Compound & Symmetry & Method & Formation energy from the elements [eV per atom] \\
\hline
Pd₅Pt₄ & I4/mmm, no. 139 & r2SCAN meta-GGA & 0.01 \\
Lu17Al6WO36 & P1 & r2SCAN meta-GGA & -3.58 \\